Simulation summary

BaTiN2 (P4/nmm) was studied in r²SCAN, where its modulus of rigidity (G) equals 49 GPa and its Young modulus equals 129 GPa.